Simulation summary

Formula; Space group; Case; Functional; Work function φ [eV]
orthorhombic Hf3Sn; Cmcm; (221) surface; r2SCAN+rVV10; 4.1
monoclinic Ag8In3; C2/m; (113) surface; r²SCAN; 4.4
Bi5S8; F-43m; (100) surface; r2SCAN+rVV10; 5.4
orthorhombic La2Ru; Pnma; (011) surface; r²SCAN; 2.5
orthorhombic KPtSb2; Cmcm; (001) surface; r2SCAN+rVV10; 3.8
VZn2Al; P4/mmm; (111) surface; r²SCAN; 4.6
Ti3Mn2Rh; P-3m1; (20-21) surface; r²SCAN; 3.6
DyTl; Pm-3m; (111) surface; r²SCAN; 3.6
Y2Zr3Si4; P41212; (103) surface; r2SCAN+rVV10; 3.6
tetragonal NbBe4; I4/mmm; (110) surface; r²SCAN; 4.6
monoclinic Fe7Ga3; C2/m; (100) surface; r²SCAN; 4.1
rhombohedral As3Se2; R-3m; (01-15) surface; rev-vdW-DF2; 5.0
cubic SrGdRh4; F-43m; (110) surface; r²SCAN; 3.4
tetragonal CaAl4; I4/mmm; (103) surface; r²SCAN; 4.2
orthorhombic Hf3Re; Immm; (001) surface; r²SCAN; 2.8
orthorhombic Ta2Ge; Pnma; (210) surface; r²SCAN; 4.5
ZrNiH3; Cmcm; (010) surface, no spin; r²SCAN; 3.1
orthorhombic molybdenum nickel boride; Immm; (010) surface, NM calculation; r²SCAN; 5.1
LaMn2Ge2; I4/mmm; (104) surface; r²SCAN; 3.6
orthorhombic Zr4AlN2; Cmcm; (130) surface; PBEsol; 3.7
monoclinic Pd5Ge; C2/m; (130) surface; RPBE; 4.6
FeCo6Ga3; P21/m; (10-2) surface; r²SCAN; 4.8
monoclinic Ba2Ru3O10; C2/m; (110) surface; r²SCAN; 5.8
AuCu3-type lanthanum tristannide; -; (211) surface; r²SCAN; 3.7
Ti6ON2; P-31m; (2-1-12) surface; r2SCAN+rVV10; 3.2
rhombohedral InGeTe2; R-3m; (10-11) surface; r2SCAN+rVV10; 4.3
orthorhombic LaNi3Ge2; Imma; (110) surface, NM calculation; r²SCAN; 3.7
hexagonal Ni2Sn; P63/mmc; (11-24) surface, NM calculation; r2SCAN+rVV10; 4.6
Nb3Ge2; P4/mbm; (221) surface; PBEsol; 4.3
tetragonal SrAu2Zn9; I41/amd; (210) surface; r²SCAN; 3.8
Ti2Co5GaB2; P4/mbm; (110) surface; r²SCAN; 4.1
Zr2VRe3; P63/mmc; (10-10) surface; r²SCAN; 3.8